{"compound": "4H-SiC", "system": "Ta_Si center, 4H polytype, charge 0, spin 1/2, on the quasi-cubic site of Si, about C1 symmetry, nucleus: Si with 4 C at 1.86 to 1.91 Å, 3.04 Å from the atom with the most spin", "method": "HSE06", "remark": "not fully relaxed; the isotropic part lacks core polarization", "²⁹Si a_iso [MHz]": -75.3, "²⁹Si anisotropic hyperfine parameter b (with A∥ = a + 2b) [MHz]": -1.90}
{"compound": "a rearranged form of fluorinated hexagonal La2O3(0001), with F, after adsorbing 3.3 HF per nm²", "system": "1.20 nm² cell", "method": "r2SCAN+rVV10", "remark": "a rebuilt layer, which a real surface needn't reach", "pre-modification mean Bader charge of surface La that becomes bonded to 1 added F [e]": 2.20, "mean net atomic charge (Bader) after modification, surface La with 1 added F neighbors [e]": 2.23, "bond distance before modification, averaged over the intact back bonds to the F and O neighbors of surface La that goes on to bind 1 added F [Å]": 2.450, "avg. length of intact La–F/La–O back bonds, after modification, surface La with 1 added F [Å]": 2.470}
{"compound": "the reactant complex of the gas-phase protolysis NiCl2 + HI → NiClI + HCl", "system": "triplet", "method": "ωB97X-D3(BJ)", "d(Ni–Cl) for the bond broken by the reaction [Å]": 2.12, "nickel-chlorine bond order from Mayer analysis for the bond that the reaction breaks": 1.01, "d(H–I) for the bond broken by the reaction [Å]": 1.61, "hydrogen-iodine bond order from Mayer analysis for the bond that the reaction breaks": 0.96, "d(Ni–I) for the bond formed by the reaction [Å]": 2.63, "MBO of the Ni–I bond that forms in the reaction": 0.52}
{"compound": "InAs", "system": "B_i center, q = +1", "method": "r2SCAN", "remark": "the host's gap nearly or wholly closes in this functional", "bond-stretching force constant k between B and its nearest As neighbor [eV/Å²]": 24.3, "bond-stretching force constant k between B and its nearest In neighbor [eV/Å²]": 9.5, "k_stretch(B–In) for the 2nd–4th closest In atoms to B [eV/Å²]": 0.3}
{"compound": "InAlP2", "space_group": "P-4m2", "system": "interstitial Fe", "method": "HSE06", "d_min(Fe–P), q = +2 [Å]": 2.39, "d_min(Fe–P), q = +1 [Å]": 2.29, "d_min(Fe–P), q = 0 [Å]": 2.33}
{"compound": "pristine monoclinic HfO2(001)", "system": "surface Hf atom (bonded to 5 O, and to Cl of the adsorbate; 0.8 Å below the adsorbate-free surface's top heavy atom; one of 2 alike) beside reacted SiCl4 (split into Cl3Si (on Hf and O) and Cl (on Hf)), 0.95 nm⁻² coverage", "method": "HSE06 ΔSCF on r2SCAN+rVV10 geometries", "remark": "its lab check passed, but had no case like this; the surface is metastable, as it has a lower form; includes a rearrangement of the slab; its calibration, in a metal, may not carry over; other products may be lower; less sure for a transition metal in a compound", "Hf 4f7/2 BE (vs. E_vac of the adsorbate-free surface, one-point calibration to experiment) [eV]": 21.92}
{"compound": "monoclinic Ga2O3", "system": "K_Ga center, charge state -2, on the octahedral gallium site", "method": "PBEsol", "d(K–O) to the closest O atom [Å]": 2.28, "bond-stretching force constant k between K and its nearest O neighbor [eV/Å²]": 6.4, "d(K–O) for the 2nd–3rd nearest O atoms [Å]": 2.36, "radial force constant k_r between K and each of the 2nd to 3rd closest neighbouring O atoms [eV/Å²]": 4.8, "4th to 6th shortest K–O interatomic distance [Å]": 2.44, "K–O stretching force constant for the 4th to 6th nearest O atoms [eV/Å²]": 3.3}
{"compound": "Mo5Si3", "space_group": "I4/mcm", "system": "W5Si3-type structure, in tension along [001], other stresses relaxed", "method": "r2SCAN", "remark": "past the first instability in r2SCAN", "strain energy at 25% tensile strain [meV atom⁻¹]": 441.0, "strain energy at 27.5% tensile strain [meV atom⁻¹]": 498.2, "strain energy at 30% tensile strain [meV atom⁻¹]": 555.6, "strain energy at 32.5% tensile strain [meV atom⁻¹]": 613.3, "strain energy at 35% tensile strain [meV atom⁻¹]": 671.1, "strain energy at 37.5% tensile strain [meV atom⁻¹]": 728.9}
{"compound": "clean (0001) surface of ruthenium", "system": "band of the W-F stretch of F bonded to Ru and W (the higher in wavenumber of 2 such; one mode per cell) at the reacting site after the step WF6 → WF5* + F*, cell area 1.0 nm²", "method": "rev-vdW-DF2", "remark": "not checked against measurements; the product may have lower forms", "infrared intensity per cell for polarization perpendicular to the surface [km/mol]": 0.0}
{"compound": "a-In–Ga–Zn–O with cation ratio In:Ga:Zn = 5:1:6", "system": "H atom (of a hydroxyl; nearest O at 1.020 and 1.52 Å; its O has Zn at 2.05 Å (which has 4 O), In at 2.18 Å (6 O), In at 2.22 Å (5 O)) at interstitial H (charge +1; as a hydroxyl; nearest metals Zn at 2.2 Å, In at 2.5 Å, Zn at 2.5 Å, In at 2.5 Å and In at 2.6 Å)", "method": "r2SCAN", "remark": "such values missed their lab check, which had only other elements; a learned potential made the glass", "²H quadrupolar coupling constant (C_Q) [MHz]": 0.142, "η_Q": 0.07}
{"compound": "addition WOF4(g) + H2S(g) → W(OH)(SH)F4(g)", "method": "PBE0-D3(BJ)//ωB97X-D3(BJ)", "remark": "not checked against measurements", "ΔH_rxn at 298 K [kJ/mol]": 21.6}
{"compound": "O_i near the a-ZrO2/a-Al2O3 interface", "system": "0.2 Å into amorphous Al2O3 from interface 2, bonded to 1 Al + 1 O + 2 Zr at charge 0 and to 2 Al + 1 Zr at charge -2", "method": "HSE06", "remark": "one site in one model; the defect moves or rebonds away from this site; not converged with the cell's size; its depth differs with its charge; this method missed its lab check", "effective correlation energy U for defect charge q = -1 [eV]": -0.82}
{"compound": "clean Mo(211) surface after uptake of 12.4 S atoms/nm²", "system": "reaction H2S(g) → S(surface) + H2(g), 0.97 nm² surface cell", "method": "RPBE//r2SCAN+rVV10", "remark": "r2SCAN+rVV10 missed its lab check; a rebuilt layer, which a real surface needn't reach; r2SCAN+rVV10's magnetism here may be an artefact", "average reaction energy from zero to this coverage [eV]": -1.50}
{"compound": "bare α-Al2O3 (0001) substrate", "system": "C atom (bonded to 3 H and N; C-N 1.49 Å; one of 2 alike) of intact adsorbed Ta(NMe2)5, 0.73 nm⁻² coverage", "method": "PBEsol ΔSCF on r2SCAN+rVV10 geometries", "remark": "its lab check passed, but had no case like this; partly dissociated, with a bond stretched by over 18%; at best metastable, as a reacted form is lower", "C 1s BE (vs. E_vac of the adsorbate-free surface, one-point calibration to experiment) [eV]": 290.35}
{"compound": "aqueous-phase reaction between HCl and Zn(OH)(SeH)(H2O)2 forming ZnCl(OH)(H2O)2 and SeH2", "system": "purely implicit solvation in pure water, undissociated molecules at 1 M", "method": "ωB97M-V/C-PCM//B3LYP-D4", "remark": "checked against only a few measurements", "Δ_rG(25 °C) [kJ/mol]": -39.8}
{"compound": "(111) face of bare nickel", "system": "ordered monolayer of the amine C4H11N (R-NH2 → RNH2*, R = butyl), 4.81 molecules/nm², 1 per cell", "method": "BEEF-vdW on rev-vdW-DF2 geometries", "remark": "this kind of calculation missed its lab check; such changes were mostly too negative", "work function shift relative to the uncoated surface [eV]": -3.06}
{"compound": "the reaction Co(CO)3(NO)* → Co(CO)2(NO)* + CO* on Si-terminated CoSi2(111) precovered with 5.4 Co per nm²", "system": "1.12 nm² cell", "method": "r2SCAN+rVV10//rev-vdW-DF2", "remark": "the same calculation in rev-vdW-DF2 missed its lab check on clean surfaces' barriers; may include the slab's own magnetism; no saddle was found on the path; it binds differently on the clean surface; the clean surface's value is doubtful; the top lies below the separated reactants or products", "highest energy along the proposed pathway minus the clean-surface value, both relative to the gas phase [eV]": -3.08}
{"compound": "monolayer AgSbP2Se6 with a CuInP2S6-type structure", "system": "with no polar displacement, on the polar form's lattice", "method": "PBEsol", "remark": "not checked against measurements", "total energy referenced to the polar configuration [meV per 10-atom cell]": 37.55}
{"compound": "amorphous In2O3", "system": "In atom (bonded to 6 O; 3.76 Å from the defect) at interstitial H (charge -1; as H on metal; nearest metals In at 1.9 Å, In at 2.0 Å, In at 2.9 Å, In at 3.3 Å and In at 3.4 Å)", "method": "r2SCAN", "remark": "such values missed their lab check, which had only other elements; a learned potential made the glass; the structure isn't a minimum in HSE06; usually not the lowest form at this charge", "quadrupole coupling constant C_Q of ¹¹⁵In [MHz]": -257, "η_Q": 0.59}
{"compound": "second transition state in the aqueous cleavage of the Ga-O bond of Ga(OH)2(H2O)-OSn(OH)3 (a cluster model of an oxide of In, Ga, Zn or Sn, such as IGZO or ITO) by HF with H3O⁺", "system": "3 further explicit waters, etchant at 1 mol/L, its parts already together, a path on which the metal first binds the new group; at this point: Ga-O breaks and H transfer", "method": "ωB97M-V/SMD//B3LYP-D4", "Wiberg bond order (WBO) of the gallium–oxygen bond to the leaving group": 0.08, "net atomic charge of the gallium centre from intrinsic atomic orbitals [e]": 1.40, "q_IAO(leaving O) [e]": -0.86}
{"compound": "HfC", "space_group": "Fm-3m, cubic", "system": "Cl_i center, kick-out configuration with Cl on the C site, in equilibrium with 1 bar HCl and 1 bar H2, provided no compound precipitates", "method": "r2SCAN+rVV10 on rescaled r2SCAN geometries", "remark": "not checked against measurements", "log₁₀ solubility of Cl (Cl/host atomic ratio) at 100 °C": -72.6, "log₁₀ solubility of Cl (Cl/host atomic ratio) at 400 °C": -42.1, "log₁₀ solubility of Cl (Cl/host atomic ratio) at 800 °C": -27.8}
{"compound": "a single Mn adatom on bare Si(100), with buckled dimers (p(2×2))", "method": "r2SCAN+rVV10", "remark": "this method missed its lab check on barriers; the search for paths was incomplete; the adatom is metastable, as it's lower once it enters or rearranges the surface; it may sink or react before it hops; a saddle lies slightly off the traced path; relaxed in another spin state, of nearly the same energy; probably depends on the cell's size; assumes that the spin changes freely along the path; functionals disagree on its spin", "lowest hopping diffusion barrier [eV]": 0.384}
{"compound": "clean (001) face of TiSi2 in the C54 structure", "system": "F atom (bonded to C; one of 2 alike) of intact adsorbed CF3, 0.64 nm⁻² coverage", "method": "r2SCAN ΔSCF on r2SCAN+rVV10 geometries", "remark": "not checked against measurements; the thin slab distorts; the surface is metastable, as it has a lower form", "F 1s binding energy shift relative to F bonded to H in gas-phase HF (work function of the adsorbate-free surface added) [eV]": -2.51, "F 1s BE shift, initial-state part (adsorbate-free surface WF added, reference: F bonded to H in gas-phase HF) [eV]": 1.37, "F 1s BE shift due to final-state effects, referenced to F bound to H in HF vapor (WF of the adsorbate-free surface added to the BE) [eV]": -3.88}
{"compound": "InCl3 + (CH3)3CNH2 → In((CH3)3CNH)Cl2 + HCl (protonolysis, gas phase)", "method": "collision-limit rate theory on PW6B95-D3(BJ)//ωB97X-D3(BJ)", "remark": "the same calculation in ωB97M-V missed its lab check on rates; no saddle was found, and the real rate may be far lower; the pair may be trapped as a complex", "base-10 logarithm of an upper limit to the limiting high-pressure rate constant k_∞ in cm³ molecule⁻¹ s⁻¹ at 100 °C": -22.0, "base-10 logarithm of an upper limit to the limiting high-pressure rate constant k_∞ in cm³ molecule⁻¹ s⁻¹ at 200 °C": -19.5, "base-10 logarithm of an upper limit to the limiting high-pressure rate constant k_∞ in cm³ molecule⁻¹ s⁻¹ at 300 °C": -17.9, "base-10 logarithm of an upper limit to the limiting high-pressure rate constant k_∞ in cm³ molecule⁻¹ s⁻¹ at 400 °C": -16.7}
{"compound": "reaction ScCp3* → Sc(cyclo[CCHCHCHCH])Cp2* + H* on Al/Sc-terminated Al3Sc(111) precovered with 3.4 C2H5 per nm²", "system": "surface cell area 2.03 nm²", "method": "optB88-vdW//rev-vdW-DF2", "remark": "the same calculation in rev-vdW-DF2 missed its lab check on clean surfaces' barriers; the surface itself rearranges; the layer rearranges into a higher form than its reference, and a lower one may exist; any barrier to entering the layer is left out", "E_TS relative to the gas-phase reactant [eV]": -0.12}
{"compound": "AlCl adsorbed on Al-terminated D023-ZrAl3(110)", "method": "RPBE//rev-vdW-DF2", "remark": "the same calculation in rev-vdW-DF2 missed its lab check on binding energies; some starts fell apart, so it may be short-lived", "harmonic free energy of adsorption at 10 Pa and 200 °C [eV]": -0.47, "harmonic free energy of adsorption at 10 Pa and 300 °C [eV]": -0.24, "harmonic free energy of adsorption at 10 Pa and 400 °C [eV]": -0.01}
{"compound": "the second transition state in the aqueous oxidation of the Si-Si bond of Si(OH)3-SiH2BH3⁻ (a cluster model of boron-doped silicon) by peracetic acid", "system": "3 further explicit waters, etchant at 1 mol/L, multistep oxidation; at this point: H transfer", "method": "B3LYP-D4/C-PCM", "Si–Si distance to the leaving group [Å]": 2.358, "imag. freq. (abs. value) [cm⁻¹]": 488}
{"compound": "alpha-cristobalite SiO2 (101) surface carrying 4.9 × 10¹⁴ single silanols/cm²", "system": "band of the Si-O stretch of OH bonded to Hf and Si (one mode per cell) at the reacting site before the step O-HfBr3* + NH3 → O-HfBr2(NH2)* + HBr (earlier: HfBr4 binds at O-H and loses Br as HBr), cell area 1.6 nm²", "method": "rev-vdW-DF2", "remark": "such values missed their lab check in r2SCAN+rVV10; less sure, as it couples to atoms that were held", "harmonic frequency [cm⁻¹]": 796}
{"compound": "a-InGaZnO4 model prepared by cooling at 3 K/ps", "system": "11 O atoms (those within 4 Å of the defect) at an O vacancy holding one H (charge +1; as H on metal; the missing O was bonded to 2 In and 2 Zn; nearest metals Zn at 1.9 Å, In at 2.0 Å, Zn at 2.3 Å, In at 2.4 Å and Ga at 3.4 Å)", "method": "r2SCAN", "remark": "not checked against measurements; a learned potential made the glass; without the cell's charged background, about 0.2 eV higher per unit of positive charge", "mean O 1s binding energy shift in the initial-state approximation, relative to the same atoms without the defect [eV]": 0.21}
{"compound": "metathesis reaction AlH(CH3)Cl + BH3 → AlH2Cl + BH2CH3 in the gas phase", "method": "PBE0-D3(BJ)//ωB97X-D3(BJ)", "remark": "not checked against measurements", "ΔH_rxn at 298 K [kJ/mol]": -8.8}
{"compound": "amorphous In-Ga mixed oxide with a molar In-to-Ga ratio of 1:2", "system": "nearest metal to an H on metal at an O vacancy holding two H (charge 0)", "method": "r2SCAN ΔSCF", "remark": "not checked against measurements; a learned potential made the glass; some sites include a lasting rearrangement of the glass", "avg. ΔBE(Ga 2p) (15 Ga sites, vs. mean Ga BE of the defect-free film) [eV]": -0.22, "lowest Ga 2p chemical shift from the mean gallium binding energy in the defect-free film (15 sites where the atom is gallium) [eV]": -0.75, "Ga 2p BE shift vs. the defect-free film's Ga mean (highest of 15 sites occupied by Ga) [eV]": 0.06, "1σ scatter in ΔE_B(Ga 2p) over 15 sites where the atom is Ga [eV]": 0.21, "ΔE_B(Ga 2p) averaged over the 6 sites with a first coordination shell of 3 O and 1 H, measured from the mean Ga value in the film without defects [eV]": -0.15, "ΔE_B(Ga 2p) averaged over the 9 sites with a first coordination shell of 4 O and 1 H, measured from the mean Ga value in the film without defects [eV]": -0.27}
{"compound": "zircon-type HfSiO4", "system": "F_O–Si_Hf, charge 0, spin 1/2, about C1 symmetry, nucleus: Hf with 8 O at 2.05 to 2.30 Å, 3.17 Å from the atom with the most spin", "method": "PBEsol on HSE06 geometries", "spin-up minus spin-down electron count in the atom's Voronoi cell [electrons]": 0.001}